Simulation summary

zinc blende AlN co-doped with 25% Zn and 25% Sn on the cation sites, unstressed, disorder represented by a single Al$_{24}$Zn$_{12}$Sn$_{12}$N$_{48}$ quasirandom cell; LDA (remark: not checked against measurements); unit-cell parameter a: 4.523 angstrom